Simulation summary

PET-MAD-S 1.6 (machine-learned potential) run on HgPb3SeTe3 [No. 38] finished: bulk modulus = 24 GPa
DFT-PBEsol run on AgAuIn2Ni [No. 156] finished: bulk modulus = 105 GPa
MACE-MPA-0 (machine-learned potential) run on Al2OTi6 [No. 164] (remark: doubtful: the cell is unstable against strain in DFT) finished: bulk modulus = 155 GPa
DFT (LDA) run on BMgRh3 [No. 221] finished: bulk modulus = 213 GPa
DFT-PBEsol run on Ga4SiO4 [I-4] finished: bulk modulus = 80 GPa
N12 run on Cu2GaInTe4 [No. 121] finished: bulk modulus = 49 GPa
MACE-MPA-0 (machine-learned potential) run on Al8LaMg3 [No. 156] finished: bulk modulus = 64 GPa
DFT-r2SCAN run on MgTiRhTl [F-43m] finished: bulk modulus = 127 GPa
MACE-MPA-0 (machine-learned potential) run on In3Al2P2As3 [R3m] finished: bulk modulus = 66 GPa
DFT-r2SCAN run on As6Hf4PbSi [No. 121] finished: bulk modulus = 114 GPa
DFT-HSE06 run on Al2Ni3Sn [No. 164] finished: bulk modulus = 161 GPa
DFT (LDA) run on AlCl2GaO2 [No. 25] finished: bulk modulus = 57 GPa